First-principles data

| Crystal | System | Theory | Remark | Result |
|---|---|---|---|---|
| a free-standing (001) film of 6 cation layers cut from tetragonal (P42/nmc) ZrO2 | indexed on a 3.6 × 3.6 × 5.2 Å cell, with 1 NH3 taken up on each face per 26 Å² cell | one-shot HSE06 on r²SCAN+rVV10 orbitals and geometries | not checked against measurements; the film left that phase as it relaxed, and what it became depends on the search; the bare film is only metastable | mean NH3 uptake energy per molecule, relative to the adsorbate-free film (negative if downhill) -1.275 eV |
| clean anatase TiO2 (101) slab | ligand transfer O* + CF4 → O-CF3* + F*, which hands F to a top Ti atom (originally bonded to 5 O), 1.55 nm² cell | RPBE//r²SCAN+rVV10 | not checked against measurements | Ea from the adsorbed state 2.52 eV; energy of the transition state relative to the isolated reactants 2.70 eV; reverse reaction barrier 3.10 eV; overall activation energy, taken as the largest climb from any state to a later one 2.70 eV |